Simulation summary

- bixbyite indium sesquioxide in Ia-3, #206, rhenium incorporated on the indium sublattice, 6-coordinate In site, mean In–O bond length 2.19 Å, spin-only moments 0 μB (charge +4) and 1 μB (charge +3): HISS (remark: the host also self-traps holes; such barriers missed their lab check, and real ones can be far lower) classical barrier for hole capture at charge state +3 (configuration-coordinate diagram) 0.00 eV, nonradiative hole capture barrier in the Marcus approximation, charge state +3 before capture 0.00 eV
- ordered Hf0.5Zr0.5O2 in Pc, #7, rhodium incorporated on the hafnium sublattice, total magnetic moment 1 μB for q = -2 and 0 μB for q = -3, metastable configuration at q = -2: r2SCAN (remark: the host also self-traps holes; from an extrapolated curve; such barriers missed their lab check, and real ones can be far lower) classical barrier for hole capture at charge state -3 (configuration-coordinate diagram) 0.73 eV